First-principles data

a-InGaZnO4 (cooling rate 270 K/ps), Ga atom (bonded to 4 O; 3.32 Å from the defect) at an O vacancy holding one H (charge +1; as H on metal; the missing O was bonded to 2 In, 1 Ga and 1 Zn; nearest metals Ga at 1.8 Å, Zn at 2.2 Å, In at 2.6 Å, In at 2.8 Å and Ga at 3.3 Å)
functional: DFT (r2SCAN)
remark: such values missed their lab check; a learned potential made the glass
⁷¹Ga C_Q: 13.6 MHz
EFG asymmetry parameter η: 0.35